{"formula": "the reaction Al(N(CH3)2)(iPr-amd)* → Al(N(CH3)2)* + iPr-amd* on Al-terminated Ni2Al3(10-11)", "case": "iPr-amd: N,N'-diisopropylacetamidinate", "xc": "harmonic transition-state theory on optB88-vdW//rev-vdW-DF2", "remark": "the same calculation in rev-vdW-DF2 missed its lab check on barriers; a much lower path may exist; DFT didn't follow the whole path", "log10(k1/s⁻¹), forward step, T = 200 °C": -3.7, "log10(k1/s⁻¹), forward step, T = 300 °C": -0.8, "log10(k1/s⁻¹), forward step, T = 400 °C": 1.2, "log10 kb (s⁻¹ per site, unit coverages) at 300 °C": -2.1}
{"formula": "Nb at the (21-31) twin interface of hcp Ru", "case": "solute coverage of one atom per 0.93 nm²", "xc": "DFT-PBEsol", "remark": "the same calculation in r2SCAN missed its lab check", "segregation energy at the most stable site, relative to a substitutional site in bulk Ru (negative = favorable segregation) [eV]": -0.73}
{"formula": "CH3C(CH2)NCHCHNC(CH3)CH3 adsorbed on the (100) facet of NiAl with Al as the terminating layer", "xc": "rev-vdW-DF2", "Bader net charge Q_ads [e]": -3.78, "work-function difference between the surface with and without the adsorbate, one adsorbate per 1.49 nm² [eV]": -0.40, "highest-frequency harmonic mode of the adsorbate [cm-1]": 3065}
{"formula": "gaseous BBr3(NCMe)", "case": "name: (acetonitrile)tribromoboron", "xc": "binary-encounter-Bethe (BEB) theory on G0W0 levels//ωB97X-D3(BJ)", "remark": "not checked against measurements", "electron impact energy at maximum σ_ion [eV]": 63}
{"formula": "aqueous cleavage of the Zn-O bond of Zn(OH)(H2O)2-OSn(OH)3 (a cluster model of an oxide of In, Ga, Zn or Sn, such as IGZO or ITO) by H2O2 (keeping its O-O bond)", "case": "with 3 extra explicit water molecules and 1 M etchant, route where the new group first attaches to the metal", "xc": "ωB97M-V/C-PCM//B3LYP-D4", "remark": "this method missed its lab check; includes the metal's uptake of water; the metal may hold too few waters; forms with a further bridge, which can be much lower, were left out", "ΔG of the reactant complex vs. separated reactants (25 °C) [kJ mol⁻¹]": -112.9, "ΔG of TS1 for Zn-O bond formation at 25 °C with respect to the separate reactants [kJ mol⁻¹]": -98.5, "relative Gibbs energy of intermediate 1 (bond intact, new group other than H2O on the metal center, 25 °C, separated reactants = 0) [kJ mol⁻¹]": -104.4, "ΔG of the second intermediate vs. separated reactants (bond intact, new ligand other than H2O on the metal, 25 °C) [kJ mol⁻¹]": -101.6, "free energy at 25 °C of the third activated complex (cleavage of the Zn-O bond) with the separated reactants taken as zero [kJ mol⁻¹]": -73.3, "free energy of the product complex with respect to the isolated reactants at 25 °C [kJ mol⁻¹]": -73.7}
{"formula": "a regular N atom (as a self-trapping site) near the interface of SiO2 on Si3N4", "case": "6.2 Å into the amorphous Si3N4 from interface 2, at a site bonded to 3 Si", "xc": "DFT-r2SCAN", "remark": "one site in one model; shallow levels aren't counted", "equilibrium charge state over the entire bandgap of amorphous Si3N4 [e]": 0.00}
{"formula": "amorphous indium-zinc oxide (2:1 In:Zn)", "case": "In atom (bonded to 5 O; 2.55 Å from the defect) at interstitial H (charge +1; as a hydroxyl; nearest metals Zn at 2.5 Å, In at 2.6 Å, In at 2.6 Å, Zn at 2.7 Å and In at 2.8 Å)", "xc": "DFT-r2SCAN", "remark": "not checked against measurements; a learned potential made the glass; without the cell's charged background, about 0.2 eV higher per unit of positive charge; with the core hole its sign may differ", "initial-state In 1s core-level binding energy shift relative to the In average in the defect-free film [eV]": 0.10, "defect-induced initial-state shift in the In 1s binding energy of the same atom [eV]": 0.07}
{"formula": "interstitial C near the nitrided SiO2/4H-SiC(11-20) interface", "case": "in amorphous SiO2, 5.3 Å from interface 2, coordinated by 1 O and 1 Si in charge state +2 and by 1 O and 2 Si in charge state -1", "xc": "TASK", "remark": "one site in one model; one charge is only metastable; includes a wider rearrangement of the stack; the same calculation in HSE06 missed its lab check", "defect level (+2/+1) above EV of 4H-SiC [eV]": -0.10, "defect level (+2/0) above EV of 4H-SiC [eV]": -0.16, "defect level (+1/0) above EV of 4H-SiC [eV]": -0.21, "defect level (0/-1) above EV of 4H-SiC [eV]": 3.48}
{"formula": "amorphous In-Ga-Zn-O (In:Ga:Zn = 1:3:6)", "case": "O atom (bonded to 1 In, 1 Ga and 1 Zn; 3.21 Å from the defect) at an O vacancy holding one H (charge +1; as H on metal; the missing O was bonded to 1 Ga and 2 Zn; nearest metals Zn at 1.8 Å, Ga at 1.8 Å, Ga at 2.8 Å, Zn at 2.9 Å and Zn at 3.4 Å)", "xc": "LAK on r2SCAN geometries", "remark": "such values missed their lab check; a learned potential made the glass", "NQCC C_Q for ¹⁷O [MHz]": 4.55}
{"formula": "rock-salt Al0.67Sc0.33N co-doped with 4.17 at.% Mg and 4.17 at.% Ti (cation basis)", "case": "σ = 0, single SQS configuration, Al28Sc16Ti2Mg2N48", "xc": "HSE06 on r2SCAN+rVV10 geometries", "remark": "this method missed its lab check", "calculated electronic band gap (counting any defect levels) [eV]": 2.16}
{"formula": "tetragonal (P42/nmc) phase of Hf0.5Zr0.5O2 with cation-site Al on 6.25% of cation sites and anion-site Cl on 3.12% of anion sites", "case": "σ = 0, single SQS configuration, Hf15Zr15Al2O62Cl2", "xc": "DFT-PBEsol", "remark": "not checked against measurements", "shortest edge length of the pseudo-cubic unit cell [angstrom]": 5.082, "intermediate pseudocubic lattice constant [angstrom]": 5.086, "longest edge of the pseudocubic cell [angstrom]": 5.229}
{"formula": "amorphous In-Ga-Zn-O (In:Ga:Zn = 2:3:1)", "case": "In atom (neighbours O at 2.08, 2.09, 2.10 and 2.18 Å; nearest metal Ga at 2.96 Å; 1.67 Å from the defect) with the most spin in its sphere at an O vacancy with one H 4.0 Å away (charge 0; as H on metal; the missing O was bonded to 2 In and 2 Ga; the metals nearest to the vacant site are In at 1.7 Å, Zn at 1.8 Å, Ga at 2.2 Å, Ga at 3.2 Å and Ga at 3.6 Å)", "xc": "LAK on r2SCAN geometries", "remark": "not checked against measurements; a learned potential made the glass; it may ionize in a larger cell; the isotropic part lacks core polarization; this form is never the stable one in HSE06", "¹¹⁵In Fermi contact hyperfine coupling [MHz]": 1644, "A_min(¹¹⁵In) (hyperfine principal value of smallest magnitude) [MHz]": 1565, "intermediate-magnitude principal value of the ¹¹⁵In hyperfine tensor [MHz]": 1572, "¹¹⁵In hyperfine coupling tensor principal component (largest in magnitude) [MHz]": 1795}
{"formula": "low quartz (silica)", "case": "Si-site Sn complexed with O-site F, total magnetic moment 1 μB for q = 0 and 0 μB for q = -1, metastable configuration at q = 0", "xc": "DD-r2SCAN", "remark": "it has rearranged away from the named sites", "mass-weighted atomic displacement between the relaxed 0 and -1 charge states [amu^½ Å]": 6.21, "maximum atomic displacement between charge states 0 and -1 [angstrom]": 0.69}
{"formula": "initial intermediate in the scission of the Si-N bond of Si(NH2)2(OH)-NHSiH3, a molecular model of silicon nitride, by HF(aq)", "case": "6 further explicit waters, etchant at 1 mol/L, associative path; at this point: adduct", "xc": "ωB97M-V/SMD//B3LYP-D4", "Si-N Wiberg bond order (bond to the leaving group)": 0.76, "IAO-derived charge of the silicon center [e]": 1.76, "IAO-derived partial atomic charge on the N being displaced [e]": -1.19}
{"formula": "reaction Ir(MeCp)(cod)* → Ir(cyclo[C(CH2)CHCHCHCH])(cod)* + H* on Ir(211) precovered with 5.5 H per nm²", "case": "1.82 nm² cell, cod: 1,5-cyclooctadiene", "xc": "harmonic transition-state theory on RPBE//rev-vdW-DF2", "remark": "the barrier may be far too high, as the path may not begin at the reactant's lowest pose; any barrier to entering the layer is left out; may be too fast, as any rise to the separated fragments isn't counted", "common logarithm of the reaction probability per surface collision from the gas phase at 300 °C, layer blocking not included": -17.9}
{"formula": "ordered Mg0.5Zn0.5Se", "sg": "P-4m2", "case": "interstitial F, ordered alloy", "xc": "DD-RSH-CAM", "dNN(F–Mg) at q = +1 [angstrom]": 1.86, "dNN(F–Mg) at q = -1 [angstrom]": 1.93}
{"formula": "4H-silicon carbide", "case": "Si-site Ti complexed with antisite Si on the C sublattice, 4H phase, +1 charge state, C_3v configuration", "xc": "RPBE at r2SCAN's lattice", "average Si–Si bond length over 3 bonds to the defect Si [angstrom]": 2.196}
{"formula": "amorphous Y2O3", "case": "one H2 molecule, at one cell's bottleneck, in a ring of 4 Y and 4 O atoms, centred 1 Å from the nearest atom of the undisturbed glass, closest contact H to O 1.61 Å, at the transition state", "xc": "r2SCAN+rVV10", "remark": "a learned potential made the glass; bonds of the glass change; for the intact gas, which may also react with the glass", "harmonic wavenumber ν̃ of the highest-frequency guest mode in a rigid glass matrix [cm-1]": 3840, "2nd highest harmonic frequency of the guest (host atoms fixed) [cm-1]": 1320, "3rd largest harmonic wavenumber of the guest species with the host immobilized [cm-1]": 830, "4th highest harmonic vibrational wavenumber of the guest in the rigid glass [cm-1]": 740, "5th highest harmonic vibrational wavenumber of the guest in the rigid glass [cm-1]": 520}
{"formula": "hafnon (hafnium silicate)", "case": "Si-site Au", "xc": "DFT-HSE06", "remark": "spin-orbit coupling matters here, and is left out; less sure for a partly filled d or f shell; the host's gap may be too narrow", "(2−/3−) charge transition level above the VBM [eV]": 4.35, "(2−/3−) charge transition level below the CBM [eV]": 2.90}
{"formula": "gas-phase abstraction reaction of F atoms with SiHCl3 to give SiCl3 and HF", "xc": "r2SCAN-D4 on a saddle from the learned potential OrbMol-v2", "remark": "not checked against measurements; DFT didn't confirm this saddle", "electronic energy of the doublet transition state relative to the separated reactants [kJ mol⁻¹]": -7.7}
{"formula": "bare Al(111)", "case": "reaction Me* → CH2* + H* (ligand's decomposition on a metal; following CH4 → Me* + H), 1.10 nm² cell", "xc": "rev-vdW-DF2//r2SCAN+rVV10", "remark": "not checked against measurements", "net energy change on reaction, ΔE [eV]": 0.90}
{"formula": "zinc oxide", "case": "vacant O site complexed with Zn-site Ag, charge +2, spin 1/2, about Cs symmetry, nucleus: O with 4 Zn at 1.90 to 2.08 Å, 3.02 Å from the atom with the most spin", "xc": "PBEsol on HSE06 geometries", "¹⁷O Fermi contact term [MHz]": -14.3, "¹⁷O dipolar hyperfine coupling T (A∥ = a_iso + 2T) [MHz]": -2.04, "¹⁷O quadrupolar coupling constant CQ [MHz]": -0.91, "spin density integrated over the atom's Voronoi cell [electrons]": 0.015}
{"formula": "gallium phosphide", "case": "phosphorus–gallium divacancy, charge 0, atom: Ga with 3 P at 2.29 to 2.31 Å, 2.9 Å from the defect", "xc": "r2SCAN ΔSCF", "remark": "such values missed their lab check, which had only other elements; one k-point can split like atoms by about 0.3 eV; less sure, as charge may have moved towards the hole", "Ga 2p core-level shift relative to the perfect crystal [eV]": 0.70, "final-state relaxation contribution to the Ga 2p BE shift from the perfect-lattice value [eV]": -0.08}
{"formula": "monoclinic HfO2(001) after fluorination, with 7.6 F atoms/nm² in bridge sites", "case": "Si atom (in C6H15O3Si; bonded to 3 O, and to O of the surface) of reacted Si(OEt)4 (split into C6H15O3Si (on Hf and O) and C2H5O (on Hf)), surface concentration Γ = 0.95 nm⁻²", "xc": "r2SCAN ΔSCF on r2SCAN+rVV10 geometries", "remark": "its lab check passed, but had no case like this; one of several forms of this termination; the surface is metastable, as it has a lower form; other products may be lower", "Si 2p3/2 core-level binding energy (CLBE, from the surface's pre-adsorption vacuum level, aligned to one measured peak) [eV]": 108.40}